Simulation summary

crystal	space group	system	theory	remark	result	experiment
Bi2InCu2Ag	P-4m2, tetragonal	-	SCAN	-	reflectance at 589 nm 71.77 %; refractive index n (λ = 589 nm) 2.114; extinction coefficient k at 589 nm 4.500; refractive index n (λ = 193 nm) 0.858; extinction coefficient k at 193 nm 1.877	-
Sn2Ni3Cu3	P-6m2, hexagonal	1 + 1 superlattice	r2SCAN meta-GGA	-	DOS near E_F (about ±0.4 eV) 0.516 states/eV per atom	-
scandium aluminate (ScAlO3)	Pm-3m, cubic	-	DFT (PBEsol)	-	bulk modulus B 217 GPa	ScAlO3 (orthorhombic perovskite, Pnma): bulk modulus 232 GPa (298 K)
AlPtW	P4/nmm, tetragonal	-	MACE-MPA-0 (machine-learned potential)	-	V/N 16 Å3/atom	-
DyGdH6	P-6m2, hexagonal	1 + 1 superlattice	MACE-MPA-0 (machine-learned potential)	-	formation energy per atom -0.7 eV per atom	-
SnSeS	P3m1	2 + 2 superlattice	PBEsol+D3(BJ)	doubtful: it relaxed to a cell whose proportions differ from the given one's by over 8%	V/N 22 Å3/atom	-
BiGaInAs	Pmm2, orthorhombic	1 + 1 superlattice	r2SCAN meta-GGA	-	formation energy per atom -0.2 eV per atom	-
NiCo	P4/nmm, tetragonal	-	r2SCAN meta-GGA	-	DOS near E_F (about ±0.4 eV) 0.955 states/eV per atom; DOS spin polarization near E_F -72.96 %; maximum site-projected spin moment 1.910 Bohr magnetons	NiCo (Fm-3m): ordered moment 1.8 μB (for Co, neutron diffraction)
ZnAu2Ni	P4/mmm, tetragonal	-	r2SCAN meta-GGA	-	formation energy per atom -0.1 eV per atom	-
AlNbZr	P4/nmm, tetragonal	-	SCAN	-	reflectance at 589 nm 48.52 %; refractive index n (λ = 589 nm) 2.920; extinction coefficient k at 589 nm 2.706; refractive index n (λ = 193 nm) 1.485; extinction coefficient k at 193 nm 1.846	-
CdMgTe2	Pmmm, orthorhombic	3 + 3 superlattice	r2SCAN meta-GGA	-	reflectance at 589 nm 36.80 %; refractive index n (λ = 589 nm) 4.027; extinction coefficient k at 589 nm 0.465; refractive index n (λ = 193 nm) 1.495; extinction coefficient k at 193 nm 2.355	-
beta-molybdenum digermanide	I4/mmm, tetragonal	-	r2SCAN meta-GGA	-	DOS near E_F (about ±0.4 eV) 0.202 states/eV per atom	-
Ir2SrBa	Pmc2_1, orthorhombic	-	LAK	-	calculated band-gap energy 0.0 eV	-
Sn2Co2Cu2AuAg	Pmmm, orthorhombic	1 + 1 superlattice	r2SCAN meta-GGA	-	V/N 15 Å3/atom	-
SnGaHf4	Pbcm, orthorhombic	2 + 2 superlattice	DFT (PBEsol)	-	calculated band-gap energy 0.0 eV	-
CuGeAsS	R3m	-	DFT (PBEsol)	-	formation energy per atom -0.2 eV per atom	-